Calculated properties

## wurtzite gallium nitride, Al interstitial, charge state +1
r2SCAN results
on-site force constant of Al (softest direction): 18.6 eV/Å²
on-site force constant of Al (intermediate direction): 18.6 eV/Å²
on-site force constant of Al (stiffest direction): 23.9 eV/Å²

## rutile SnO2 (P42/mnm), Al on Sn's site, neutral, 1 unpaired electron
r2SCAN results
remark: sensitive to a small gap between the defect's levels
on-site force constant of Al (softest direction): 7.8 eV/Å²
on-site force constant of Al (intermediate direction): 10.0 eV/Å²
on-site force constant of Al (stiffest direction): 14.6 eV/Å²